Calculations on a single Ir adatom at an Al-substituted A-type step of Ir(111), with every second edge atom replaced by Al with transition-state theory on r2SCAN+rVV10 (remark: this method missed its lab check on barriers; the adatom is metastable, as it's lower once it enters or rearranges the surface; the added element's arrangement is assumed) yield a hopping rate per path for step descent at 25 °C of 3.1e-06 s⁻¹, a hopping rate per path for step descent at 100 °C of 0.013 s⁻¹, a hopping rate per path for step descent at 250 °C of 180 s⁻¹ and a hopping rate per path for step descent at 400 °C of 34000 s⁻¹.

Calculations on a single Rh adatom at an A step (with a square microfacet), with Sn in every second site of its edge, of Rh(111) with transition-state theory on PBEsol (remark: the same calculation in r2SCAN+rVV10 missed its lab check on barriers; the added element's arrangement is assumed) yield a hopping rate per path for step descent at 25 °C of 2.8e-05 s⁻¹, a hopping rate per path for step descent at 100 °C of 0.071 s⁻¹, a hopping rate per path for step descent at 250 °C of 540 s⁻¹ and a hopping rate per path for step descent at 400 °C of 76000 s⁻¹.

With transition-state theory on RPBE with r2SCAN+rVV10's prefactor, we obtain for a single Cu adatom at an Bi-substituted A-type step of Cu(111), with every second edge atom replaced by Bi (remark: the same calculation in r2SCAN+rVV10 missed its lab check on barriers; the adatom is metastable, as it's lower once it enters or rearranges the surface; the added element's arrangement is assumed) a hopping rate per path for step descent at 25 °C of 4.9 s⁻¹, a hopping rate per path for step descent at 100 °C of 1200 s⁻¹, a hopping rate per path for step descent at 250 °C of 610000 s⁻¹ and a hopping rate per path for step descent at 400 °C of 2e+07 s⁻¹.